* Ag(111) with 0.9 Cl/nm² on the terrace, etch step *Ag + *Cl → AgCl(g) (the Ag is an adatom, and takes Cl from the terrace), 1.15 nm² cell: r2SCAN+rVV10 (remark: the saddle may be that of another motion) Ag-Cl distance at the transition state (a bond that the reaction forms) 3.53 Å, Ag-Cl distance at the transition state (a bond that the reaction breaks, shortest of 3) 2.58 Å, Ag-Cl distance at the transition state (a bond that the reaction breaks, longest of 3) 3.27 Å, lower bound on the transition state's imaginary frequency 54 cm-1
* SiH3Cl* on Si-terminated C54-TiSi2(111): detailed balance with unit sticking on r2SCAN+rVV10//rev-vdW-DF2 (remark: the same calculation in rev-vdW-DF2 missed its lab check on binding energies; a pose with a barely broken bond is lower; some starts fell apart, so it may be short-lived) log10 of the desorption rate constant in s⁻¹ (200 °C) 12.3, log10 of the desorption rate constant in s⁻¹ (300 °C) 12.7, log10 of the desorption rate constant in s⁻¹ (400 °C) 12.9